Simulation summary

With BLYP, we obtain for HfFeCd4 (F-43m) (remark: not the ground state) a total magnetic moment per atom of 0.24 Bohr magnetons per atom. Calculations on BaPdS2 (Cmcm) (-3% biaxial strain in the (001) plane, other dimensions held) with hybrid DFT (HSE06) yield an average nearest-neighbor distance of 2.524 angstrom, a minimum first-shell distance around Ba of 3.057 angstrom and a longest Ba bond length in the first coordination shell of 3.380 angstrom. With r2SCAN+rVV10, we obtain for Hg2 Mg2 S1 Se3 (R3m) an electron effective mass of 0.07 m_0. Calculations on Hf1 Ti2 Zn3 (P4/mmm) with DFT (PBEsol) yield an elastic modulus C44 of 98.83 GPa and an isotropic Poisson ratio (VRH) of 0.320. Calculations on Ga4 In2 P1 Sb5 (P3m1) with DFT (r2SCAN) yield a formation energy of -0.18 eV atom⁻¹. Calculations on Co1 Mn3 Si2 V2 (R3m) with MACE-MPA-0 (machine-learned potential) yield a compression modulus of 244 GPa. With DFT (r2SCAN), we obtain for Bi1 Ca1 Sb1 Zn1 (I4/mmm) (-0.5% equibiaxial strain in (100)) a mean atomic volume of 26.8 Å³ per atom. With r2SCAN+D3(BJ), we obtain for Sr3Bi2Se6 (R-3m) (-1.2% uniaxial strain along [1-100]) an electron effective mass of 0.29 m_0. Calculations on Ba2AgLiTe2F2 (P-4m2) (+6.75% shear strain between [001] and [100]) with GW (G0W0@HSE06) yield an energy at which optical absorption first reaches 10 per micrometre of 4.111 eV, an optical reflectivity at a wavelength of 589 nm of 15.38 %, an index of refraction n for 589 nm light of 2.291, an extinction coefficient k at 589 nm of 0.000, an index of refraction n for 193 nm light of 2.050 and an extinction coefficient k at 193 nm of 2.055. With HSE06+BSE, we obtain for Cl6 Na3 Sc1 (R-3) a lowest direct exciton binding energy of 1.990 eV, an energy of the lowest optically active exciton of 4.154 eV and a n at 589 nm including e–h interaction of 1.850. Calculations on As1 Cd1 K4 P1 (R3m) (lattice fixed to that of K4ZnAsP) with HSE06@PBE yield a calculated band gap Eg of 1.44 eV. With r2SCAN0, we obtain for C5H4N2O3Se2 (P-1) (lattice fixed to that of C5H4N2O3S2) a calculated band gap Eg of 3.83 eV.